CrMn₂S₃ (C2/c, #15) | hybrid DFT (HSE06) | calculated band gap: 1.54 eV
CoCuRbO₂ (P2₁, #4) | r2SCAN+U | calculated band gap: 1.00 eV
RuZnF₇ (Imma, #74) | r2SCAN+rVV10 | calculated band gap: 1.69 eV
ordered In₀.₅Ga₁.₅O₃ (Pna2₁, #33) | DFT (r2SCAN) | calculated band gap: 2.67 eV; vs expt.: In0.5Ga1.5O3 (alloy): band gap = 4.55 eV (film)
Ti₅Pb₉O₂₈ (P1̄, #2) | HSE06 with spin-orbit coupling | calculated band gap: 2.35 eV
Cr3SiP2 (Pnma), no spin | DFT (r2SCAN) | calculated band gap: 0.00 eV
Ga₂Zn₂MgP₄ (R3m, #160), no spin | r2SCAN+rVV10 | calculated band gap: 1.35 eV
Cs₂Se₂O₇ (P2₁, #4) | hybrid DFT (HSE06) | calculated band gap: 5.45 eV
LiGeBO₃ (Cc, #9) | hybrid DFT (HSE06) | calculated band gap: 3.69 eV
AgAs15O40 (C2) | hybrid DFT (HSE06) | calculated band gap: 2.06 eV
SrGeRuO₅ (C2/c, #15) | hybrid DFT (HSE06) | calculated band gap: 2.00 eV
Hf9Zr5Ge2O32 (P1) | hybrid DFT (HSE06) | calculated band gap: 5.68 eV
Ba₂Tl₂GeSe₅ (I4/mcm, #140) | DFT (r2SCAN) | calculated band gap: 0.15 eV
HP-clinoenstatite magnesium metasilicate | DFT (r2SCAN) | calculated band gap: 5.57 eV; vs expt.: MgSiO3 (enstatite, Pbca): band gap = 8.8 eV (300 K, normal-incidence specular reflectance)
Mo₃VNa₂K₂O₁₂ (Fmmm, #69) | hybrid DFT (HSE06) | calculated band gap: 0.00 eV
AlFe₄GeO₈ (Cm, #8) | hybrid DFT (HSE06) | calculated band gap: 1.08 eV